Computed values

optB88-vdW//rev-vdW-DF2 gives detachment of acac from BH in BHOC(CH$_3$)(CHC(CH$_3$)(O))* on Ir(100), with both fragments remaining adsorbed (acac: acetylacetonate) (remark: the same calculation in rev-vdW-DF2 missed its lab check) a reaction barrier measured from the adsorbed reactant of 0.76 eV. r2SCAN+rVV10//rev-vdW-DF2 predicts that the reaction N2H4* → 2 NH2* on Rh(111) precovered with 1.3 hfac per nm² (1.57 nm² cell, hfac: hexafluoroacetylacetonate) (remark: the same calculation in rev-vdW-DF2 missed its lab check on clean surfaces' barriers; the slab's lower magnetic state isn't used) has a reaction barrier measured from the adsorbed reactant of 0.71 eV and a reverse activation barrier from the separately adsorbed products of 1.99 eV. optB88-vdW//rev-vdW-DF2 predicts that the decomposition of surface-bound CH$_3$CH(CH$_3$)OH to surface-bound CH$_3$CH(CH$_2$)OH and H on Mo(110) with 2.9 coadsorbed (CH$_3$)$_3$CN per nm² (1.75 nm² of surface per periodic cell) (remark: the same calculation in rev-vdW-DF2 missed its lab check on clean surfaces' barriers) has a reaction barrier measured from the adsorbed reactant of 0.88 eV and a transition-state energy referenced to the vapor-phase reactant of 0.27 eV.